{"formula": "GaAlSb2", "sg": "P-4m2", "case": "K on Al's site, an ordered alloy", "xc": "r2SCAN+rVV10 with HSE06 band edges", "remark": "spin-orbit coupling matters here, and is left out", "transition level above valence band (-1/-2) [eV]": 0.46, "transition level below conduction band (-1/-2) [eV]": 0.63}
{"formula": "gaseous Si(OMe)3(Me-amd)", "case": "name: (N,N'-dimethylacetamidinato)trimethoxysilane", "xc": "G0W0@ωB97X-D3(BJ)//ωB97X-D3(BJ)", "binding energy of occupied level 1 (counted from the highest, with levels of like energy grouped) [eV]": 8.4, "binding energy of occupied level 2 (counted from the highest, with levels of like energy grouped) [eV]": 9.3, "binding energy of occupied level 3 (counted from the highest, with levels of like energy grouped) [eV]": 10.4, "binding energy of occupied level 4 (counted from the highest, with levels of like energy grouped) [eV]": 10.6, "binding energy of occupied level 5 (counted from the highest, with levels of like energy grouped) [eV]": 10.9, "binding energy of occupied level 6 (counted from the highest, with levels of like energy grouped) [eV]": 11.3}
{"formula": "monolayer of WSe2", "case": "one impact of a neutral 25 eV Xe atom, incident along the normal, on a line that passes 0.51 Å from Se at the top and 1.48 Å from W 1.7 Å below the top, slab at 0 K, depths below the host's highest atom, negative above it", "xc": "r2SCAN molecular dynamics", "remark": "one trajectory, not a mean", "gain in potential energy (at 75.3 fs) [eV]": 15.47, "gain in potential energy (at 119.7 fs) [eV]": 13.18, "gain in potential energy (at 161.7 fs) [eV]": 15.40, "gain in potential energy (at 203.7 fs) [eV]": 14.95, "gain in potential energy (at 239.7 fs) [eV]": 16.37, "gain in potential energy (at 281.7 fs) [eV]": 15.03}
{"formula": "zincblende Si0.5Ge0.5", "case": "pair made of an interstitial O atom and an interstitial F atom, an ordered alloy, charge +1, Cs symmetry, local vibrational mode: the 3rd highest of 5, mainly a stretch of Ge-O", "xc": "r²SCAN", "share of the mode's kinetic energy (on the defect's O)": 0.57, "share of the mode's kinetic energy (on a Si 1.61 Å from the defect's O)": 0.28, "share of the mode's kinetic energy (on a Ge 1.84 Å from the defect's O)": 0.11, "share of the mode's kinetic energy (on the defect's F)": 0.02, "angle of the motion from a ⟨110⟩ direction (for the defect's O) [degrees]": 6}
{"formula": "elementary step SiH3Cl* → SiH3* + Cl* on the Cl-precovered (8.9 per nm²) Si-terminated Mo3Si(110) surface", "case": "A = 1.35 nm²", "xc": "rev-vdW-DF2", "remark": "not checked against measurements; the layer rearranges into a higher form than its reference, and a lower one may exist", "reaction energy (each species adsorbed separately) [eV]": 1.73}
{"formula": "one Cr adatom on the H-saturated 4H-SiC(0001) surface, a single H on each topmost Si atom", "xc": "rev-vdW-DF2", "remark": "the same calculation in r2SCAN+rVV10 missed its lab check on barriers", "hopping diffusion barrier in the easiest direction [eV]": 0.030}
{"formula": "C-type Y2O3", "case": "pair made of an O interstitial and a Zr-on-Y substitution, charge -1, C1 symmetry, local vibrational mode: the 2nd highest of 3", "xc": "r²SCAN", "remark": "may lie within the host's longitudinal optical band", "share of the mode's kinetic energy (on an O 2.50 Å from the defect's O)": 0.28, "share of the mode's kinetic energy (on the defect's O)": 0.16, "share of the mode's kinetic energy (on an O 2.64 Å from the defect's O)": 0.11, "share of the mode's kinetic energy (on an O 2.53 Å from the defect's O)": 0.04, "share of the mode's kinetic energy (on an O 2.70 Å from the defect's O)": 0.04, "share of the mode's kinetic energy (on an O 2.71 Å from the defect's O)": 0.04}
{"formula": "VN", "sg": "#187", "case": "Be diffusing by the vacancy mechanism, N-site substitutional–vacancy pair, vacancy also on the N site", "xc": "optB86b-vdW on r2SCAN geometries", "remark": "the same calculation in r2SCAN missed its lab check; a structure wasn't relaxed in its final electronic state", "activation energy of diffusion at a fixed vacancy concentration [eV]": 2.00}
{"formula": "InSb:Si (F-43m, N_Si = 2.3×10²⁰ cm⁻³, 1.56% of Sb sites)", "case": "neutral dopant repeated periodically, cell clamped at the dopant-free r2SCAN+rVV10 lattice, SO coupling ignored", "xc": "LAK on r2SCAN geometries", "remark": "not checked against measurements", "Fermi level below the valence band edge [eV]": 0.125, "Fermi level below the conduction band edge [eV]": 0.468}
{"formula": "a-In–Ga–Zn–O with cation ratio In:Ga:Zn = 2:3:1", "case": "O atom (neighbours Ga at 1.83 Å (which has 4 O), Ga at 1.87 Å (4 O), In at 2.00 Å (5 O)), quenched, defect-free, sample ID 4", "xc": "r²SCAN", "remark": "not checked against measurements; a learned potential made the glass", "initial-state O 1s binding-energy shift (relative to its element's mean in the defect-free film) [eV]": 0.27}
{"formula": "rhombohedral AlLaO3", "sg": "#167", "case": "interstitial Ge atom, lowest-energy structure on the migration pathway", "xc": "HSE06", "remark": "rough, as the host's stress is far from linear; depends on the cell's size; a rival form or path lies close; not checked against measurements", "relaxation volume (charge 0) [Å³]": 26.9}
{"formula": "alpha-GaN", "case": "pair made of an O-on-N substitution and a Fe-on-Ga substitution, charge +1, spin 5/2, about Cs symmetry, nucleus: Ga with 4 N at 1.94 to 1.95 Å, 3.2 Å from the atom with the most spin, mean of 2 alike", "xc": "HSE06", "quadrupole coupling eQVzz/h of ⁶⁹Ga [MHz]": -4.39, "field-gradient asymmetry η": 0.74, "net spin on the atom (in its Voronoi cell) [electrons]": 0.011, "net s spin on the atom (in its PAW sphere) [electrons]": 0.002, "net p spin on the atom (in its PAW sphere) [electrons]": 0.005, "net d spin on the atom (in its PAW sphere) [electrons]": 0.004}
{"formula": "planar-constrained hexagonal h-GaN with 25% of the cations replaced by Ca and 12.5% by Nb", "case": "zero pressure, one Ga30Ca12Nb6N48 SQS", "xc": "r2SCAN+rVV10", "remark": "not checked against measurements", "lattice constant a [Å]": 3.542, "lattice constant c [Å]": 4.614}
{"formula": "α-Al2O3(0001) slab with a fluorinated surface holding 15.3 F per nm²", "case": "ligand transfer F* + Ga(NMe2)3 → NMe2* + GaF(NMe2)2, which hands NMe2 to a top Al atom (originally bonded to 3 O and 3 F), cell area 1.37 nm²", "xc": "RPBE//r2SCAN+rVV10", "remark": "not checked against measurements", "adsorption energy before reaction (negative if bound) [eV]": 0.50, "reaction energy (from the separated reactants to the separated products, in the surface's lowest form found) [eV]": 1.87}
{"formula": "additional lanthanum atom in the amorphous GeO2 matrix", "case": "total charge +1, E_F halfway between the band edges, sample mean over cells with the metal at each cell's lowest-energy site", "xc": "r2SCAN+rVV10 on r2SCAN geometries", "remark": "not checked against measurements; a learned potential made the glass", "solution energy (against bulk La) [eV]": -6.80, "solution energy (against a free La atom) [eV]": -11.01}
{"formula": "diamond cubic Si", "sg": "Fd-3m", "case": "Au on Si's site next to interstitial Na, in its lowest form at each charge", "xc": "HSE06", "remark": "the spin is unsure", "lowest principal value of the elastic dipole (positive if it expands the crystal) (charge 0) [eV]": 0.4, "middle principal value of the elastic dipole (positive if it expands the crystal) (charge 0) [eV]": 13.8, "highest principal value of the elastic dipole (positive if it expands the crystal) (charge 0) [eV]": 15.0}
{"formula": "melt-quenched amorphous InGaZnO4 (quench rate 3 K/ps)", "case": "In atom (with a share of the trapped electrons; neighbours O at 2.24, 2.29 and 2.39 Å; nearest metal Zn at 3.03 Å; 4.14 Å from the defect) at interstitial H (charge -1; as a hydroxyl; nearest metals Ga at 2.4 Å, Ga at 2.4 Å, Zn at 2.6 Å, Ga at 3.2 Å and Ga at 3.3 Å)", "xc": "r²SCAN", "remark": "such values missed their lab check, which had only other elements; a learned potential made the glass; it may ionize in a larger cell; metals trap two of the electrons, and in HSE06 such forms are almost never as stable as charge +1", "quadrupole coupling C_Q of ¹¹⁵In [MHz]": 385, "field-gradient asymmetry η": 0.35}
{"formula": "CHCHCCHCCH on Ir(100)", "xc": "RPBE//rev-vdW-DF2", "remark": "the same calculation in rev-vdW-DF2 missed its lab check", "formation energy (against CH4(g) and H2(g)) [eV]": 6.68}
{"formula": "the reaction CH2N* → HCN* + H* on Ru/Si-terminated CsCl-type RuSi(110) precovered with 14.4 Si per nm²", "case": "0.97 nm² cell", "xc": "harmonic transition-state theory on r2SCAN+rVV10//rev-vdW-DF2", "remark": "the same calculation in rev-vdW-DF2 missed its lab check on clean surfaces' barriers; the surface itself rearranges", "log10 of the backward rate constant in s⁻¹ (300 °C, per site at unit coverages)": 3.5}
{"formula": "gas-phase proton-transfer reaction NbCl4F + HF → NbCl3F2 + HCl", "xc": "transition-state theory with Eckart tunneling on r2SCAN-D4//ωB97X-D3(BJ)", "remark": "the same calculation in ωB97M-V missed its lab check on rates", "log10 of the rate constant in cm³ molecule⁻¹ s⁻¹ (100 °C, high-pressure limit)": -11.6, "log10 of the rate constant in cm³ molecule⁻¹ s⁻¹ (200 °C, high-pressure limit)": -11.8, "log10 of the rate constant in cm³ molecule⁻¹ s⁻¹ (300 °C, high-pressure limit)": -11.9, "log10 of the rate constant in cm³ molecule⁻¹ s⁻¹ (400 °C, high-pressure limit)": -12.0}
{"formula": "gaseous CoCp(PH3)", "case": "name: (cyclopentadienyl)(phosphine)cobalt", "xc": "G0W0@ωB97X-D3(BJ)//ωB97X-D3(BJ)", "remark": "not checked against measurements", "binding energy of occupied level 13 (counted from the highest, with levels of like energy grouped) [eV]": 11.5, "binding energy of occupied level 14 (counted from the highest, with levels of like energy grouped) [eV]": 11.7, "binding energy of occupied level 15 (counted from the highest, with levels of like energy grouped) [eV]": 12.5, "binding energy of occupied level 16 (counted from the highest, with levels of like energy grouped) [eV]": 13.1, "binding energy of occupied level 17 (counted from the highest, with levels of like energy grouped) [eV]": 13.2, "binding energy of occupied level 18 (counted from the highest, with levels of like energy grouped) [eV]": 13.3}
{"formula": "(0001) face of β-Si3N4 bearing 6.0 NH2 and 6.0 NH per 100 Å²", "case": "reaction Ga-N-H* + SiH2Cl2 → Ga-N-SiH2Cl* + HCl (next cycle's ligand exchange; following N-H* + GaMe3 → N-GaMe2* + CH4 and then N-GaMe2* + NH3 → N-GaMe(NH2)* + CH4 and then N-GaMe(NH2)* + NH3 → N-Ga(NH2)2* + CH4; the grafted Ga is bonded to one N and one NH2 of the surface), simulation cell of area 1.50 nm²", "xc": "RPBE//r2SCAN+rVV10", "remark": "not checked against measurements", "adsorption energy before reaction (negative if bound) [eV]": -0.59, "reaction energy (from the separated reactants to the separated products) [eV]": 0.26, "reaction energy (from the separated reactants to the separated products, at the best site found) [eV]": 0.23, "reaction energy (from the separated reactants to the adsorbed products, before desorption) [eV]": -0.36, "desorption energy of the gaseous product [eV]": 0.63}
{"formula": "ordered Hf0.5Zr0.5O2", "sg": "#7", "case": "pair made of a Sr-on-Hf substitution and a Mg-on-Hf substitution, polar orthorhombic phase, Hf and Zr in alternate (001) planes, charge -1, spin 1/2, about C1 symmetry, nucleus: O with 2 Zr at 2.11 to 2.22 Å, 1 Hf at 2.18 Å, 1 Mg at 2.24 Å and 1 O at 2.40 Å, 3.14 Å from the atom with the most spin", "xc": "HSE06", "remark": "this charge is never the stable one", "isotropic ¹⁷O hyperfine coupling a [MHz]": -17.1, "axial ¹⁷O hyperfine coupling b (A∥ = a + 2b) [MHz]": -11.4, "net spin on the atom (in its Voronoi cell) [electrons]": 0.065, "net s spin on the atom (in its PAW sphere) [electrons]": 0.003, "net p spin on the atom (in its PAW sphere) [electrons]": 0.058}
{"formula": "α-cristobalite SiO2(101) surface with 4.9 single silanols/nm²", "case": "etch step (*O)SiF3 + H2O(g) + H2O(g) → *OH + H2O(g) + SiF3(OH)(g) (H2O breaking the last Si-O back bond, with a second H2O as the proton's relay; once the site has reacted with 2 HF), in-plane cell area of 1.63 nm²", "xc": "r2SCAN+rVV10", "remark": "not checked against measurements", "co-adsorption energy of both molecules before reaction (negative if bound) [eV]": -1.57, "reaction energy (from the separated reactants to the separated products) [eV]": 0.17, "reaction energy (from the separated reactants to the adsorbed products, before desorption) [eV]": -1.07, "desorption energy of both gaseous products [eV]": 1.24}